Computed values

[Pd(C₃H₄N₂)(OH)(H₂O)₂]⁺(aq), square planar, singlet, ligand bound by 1 ring N, protonated at ring N; ligand, in any protonation state: pyrazole by B3LYP-D4/C-PCM with no outer waters -> O–H bond length for the most positively charged H 0.974 angstrom, zero point energy EZP 360.7 kJ mol⁻¹, palladium coordination number (CN) 4
[VOCl₂(OH)(H₂O)]- (solvent: water), distorted trigonal bipyramidal, doublet by B3LYP-D4/C-PCM with no outer waters -> O–H bond length for the most positively charged H 0.973 angstrom, zero point energy EZP 113.7 kJ mol⁻¹, vanadium coordination number (CN) 5
water-solvated [AlCl₂(OH)(H₂O)₃] complex, singlet octahedral complex by B3LYP-D4/C-PCM with no outer waters -> O–H bond length for the most positively charged H 0.972 angstrom, zero point energy EZP 239.0 kJ mol⁻¹, aluminum coordination number (CN) 6
Sn(C₂O₄)(OH)₄²⁻ ion in water solution, octahedral, singlet, ligand bound by 2 carboxyl O; ligand, in any protonation state: oxalate by B3LYP-D4/C-PCM with no outer waters -> O–H bond length for the most positively charged H 0.970 angstrom, zero point energy EZP 202.3 kJ mol⁻¹, tin coordination number (CN) 6
water-solvated [InF₃(H₂O)₄] complex, pentagonal bipyramidal, S = 0 by B3LYP-D4/C-PCM with no outer waters -> O–H bond length for the most positively charged H 0.971 angstrom, zero point energy EZP 267.7 kJ mol⁻¹, indium coordination number (CN) 7
[Co(NH₃)₅(H₂O)]²⁺ in aqueous solution, octahedral, spin multiplicity 4 by B3LYP-D4/C-PCM with no outer waters -> O–H bond length for the most positively charged H 0.970 angstrom, zero point energy EZP 558.8 kJ mol⁻¹, cobalt coordination number (CN) 6
[Zn(C₃H₄N₂)(OH)(H₂O)₃]⁺(aq), trigonal bipyramidal, singlet, ligand bound by 1 ring N, protonated at ring N; ligand, in any protonation state: pyrazole by B3LYP-D4/C-PCM with no outer waters -> O–H bond length for the most positively charged H 0.972 angstrom, zero point energy EZP 414.9 kJ mol⁻¹, zinc coordination number (CN) 5
aqueous [Cu(OH)3(H2O)]⁻, square planar, doublet by B3LYP-D4/C-PCM with no outer waters -> O–H bond length for the most positively charged H 0.971 angstrom, zero point energy EZP 161.7 kJ mol⁻¹, copper coordination number (CN) 4
[ZrF(OH)(H₂O)₆]²⁺ in aqueous solution, eight-coordinate dodecahedral, singlet spin state by B3LYP-D4/C-PCM with no outer waters -> O–H bond length for the most positively charged H 0.972 angstrom, zero point energy EZP 432.4 kJ mol⁻¹, zirconium coordination number (CN) 8
aqueous [Ru(H2P2O7)(H2O)5]⁺, octahedral, doublet, ligand bound by 1 phosphoryl O, protonated at phosphoryl O ×2; ligand, in any protonation state: pyrophosphate by B3LYP-D4/C-PCM with no outer waters -> O–H bond length for the most positively charged H 0.974 angstrom, zero point energy EZP 478.9 kJ mol⁻¹, ruthenium coordination number (CN) 6
aqueous [Mg(C4H4O6)(H2O)5], octahedral, singlet, ligand bound by 1 carboxyl O, protonated at alcohol O ×2; ligand, in any protonation state: L-tartrate by B3LYP-D4/C-PCM with no outer waters -> O–H bond length for the most positively charged H 0.970 angstrom, zero point energy EZP 564.2 kJ mol⁻¹, magnesium coordination number (CN) 6
[Au(C₃H₄N₂)(OH)(H₂O)₂]²⁺ in aqueous solution, square planar, singlet, ligand bound by 1 ring N, protonated at ring N; ligand, in any protonation state: imidazole by B3LYP-D4/C-PCM with no outer waters -> O–H bond length for the most positively charged H 0.978 angstrom, zero point energy EZP 365.9 kJ mol⁻¹, gold coordination number (CN) 4
[Ru(NH₃)₄(OH)(H₂O)]⁺(aq), singlet octahedral complex by B3LYP-D4/C-PCM with no outer waters -> O–H bond length for the most positively charged H 0.970 angstrom, zero point energy EZP 505.5 kJ mol⁻¹, ruthenium coordination number (CN) 6
[SbCl(OH)₅]- (solvent: water), singlet octahedral complex by B3LYP-D4/C-PCM with no outer waters -> O–H bond length for the most positively charged H 0.971 angstrom, zero point energy EZP 174.2 kJ mol⁻¹, antimony coordination number (CN) 6
[Au(H₂O)₂]⁺(aq), singlet with a linear ligand arrangement by B3LYP-D4/C-PCM with no outer waters -> O–H bond length for the most positively charged H 0.975 angstrom, zero point energy EZP 132.3 kJ mol⁻¹, harmonic vibrational frequency for symmetric stretching of the bonds to gold 413 cm^-1, gold coordination number (CN) 2
[RuO₂(OH)(H₂O)₂]⁺(aq), TBP geometry, singlet by B3LYP-D4/C-PCM with no outer waters (remark: a closed shell was kept, though an open one is lower) -> O–H bond length for the most positively charged H 0.977 angstrom, zero point energy EZP 190.9 kJ mol⁻¹, ruthenium coordination number (CN) 5
water-solvated [WOF₃(H₂O)₂] complex, spin doublet, distorted octahedral coordination by B3LYP-D4/C-PCM with no outer waters -> O–H bond length for the most positively charged H 0.974 angstrom, zero point energy EZP 152.8 kJ mol⁻¹, tungsten coordination number (CN) 6
[Cd(C₆H₅N₃)(H₂O)₅]²⁺ in aqueous solution, octahedral, singlet, ligand bound by 1 ring N, protonated at ring N; ligand, in any protonation state: benzotriazole by B3LYP-D4/C-PCM with no outer waters -> O–H bond length for the most positively charged H 0.971 angstrom, zero point energy EZP 599.0 kJ mol⁻¹, cadmium coordination number (CN) 6
water-solvated [Hf(H₂PO₂)(OH)₃(H₂O)₂] complex, distorted octahedral, singlet, ligand bound by 1 O; ligand, in any protonation state: hypophosphite by B3LYP-D4/C-PCM with no outer waters -> O–H bond length for the most positively charged H 0.971 angstrom, zero point energy EZP 296.1 kJ mol⁻¹, hafnium coordination number (CN) 6
water-solvated [MoO₂(C₂H₃O₃)(OH)(H₂O)] complex, distorted octahedral, singlet, ligand bound by 1 alcohol OH and 1 carboxyl O, protonated at coordinated alcohol O; ligand, in any protonation state: glycolate by B3LYP-D4/C-PCM with no outer waters -> O–H bond length for the most positively charged H 0.972 angstrom, zero point energy EZP 265.3 kJ mol⁻¹, molybdenum coordination number (CN) 6
water-solvated [Ti(SO₄)₂(H₂O)₄] complex, pentagonal bipyramidal, singlet, ligand bound by 3 sulfuryl O; ligand, in any protonation state: sulfate by B3LYP-D4/C-PCM with no outer waters -> O–H bond length for the most positively charged H 0.973 angstrom, zero point energy EZP 361.2 kJ mol⁻¹, titanium coordination number (CN) 7
[Ni(C₆H₁₂NO₄)(H₂O)₂]⁺(aq), octahedral, triplet, ligand bound by 2 alcohol OH, 1 amine N and 1 carboxyl O, protonated at coordinated alcohol O ×2; ligand, in any protonation state: bicinate by B3LYP-D4/C-PCM with no outer waters -> O–H bond length for the most positively charged H 0.971 angstrom, zero point energy EZP 640.5 kJ mol⁻¹, nickel coordination number (CN) 6
aqueous [TaOCl(OH)4]²⁻, distorted octahedral, singlet by B3LYP-D4/C-PCM with no outer waters -> O–H bond length for the most positively charged H 0.968 angstrom, zero point energy EZP 140.1 kJ mol⁻¹, tantalum coordination number (CN) 6
CH₂O₂ in aqueous solution, singlet, protonated at carboxyl O; ligand, in any protonation state: formate by B3LYP-D4/C-PCM with no outer waters -> O–H bond length for the most positively charged H 0.979 angstrom, zero point energy EZP 87.2 kJ mol⁻¹